Calculated properties

Task: estimate the DD-RSH-CAM with spin-orbit coupling result for matlockite-type bismuth chloride oxide.
Answer: computed excess of the least direct gap over the band gap by DD-RSH-CAM 0.55 eV

Q: What does DD-RSH-CAM with spin-orbit coupling give for ZnAl$_2$SnAs$_4$ (I$\bar{4}$, tetragonal)?
A: The computed excess of the least direct gap over the band gap by DD-RSH-CAM is 0.01 eV.

Q: What does DD-RSH-CAM with spin-orbit coupling give for BeSnF4 (C2)?
A: The computed excess of the least direct gap over the band gap by DD-RSH-CAM is 0.22 eV.

Task: estimate the DD-RSH-CAM with spin-orbit coupling result for chalcopyrite zinc silicon arsenide.
Answer: computed excess of the least direct gap over the band gap by DD-RSH-CAM 0.00 eV

Task: estimate the DD-RSH-CAM with spin-orbit coupling result for GaSe (gallium selenide) (C2/m, monoclinic).
Answer: computed excess of the least direct gap over the band gap by DD-RSH-CAM 0.79 eV

Q: What does DD-RSH-CAM with spin-orbit coupling give for CsAuF3 (I4/mmm)?
A: The computed excess of the least direct gap over the band gap by DD-RSH-CAM is 0.02 eV.

Task: estimate the DD-RSH-CAM with spin-orbit coupling result for Ag3TeSe3Cl (R3m).
Answer: computed excess of the least direct gap over the band gap by DD-RSH-CAM 0.19 eV

Task: estimate the DD-RSH-CAM with spin-orbit coupling result for K$_2$Hg$_5$Se$_6$ (P1, triclinic).
Answer: computed excess of the least direct gap over the band gap by DD-RSH-CAM 0.00 eV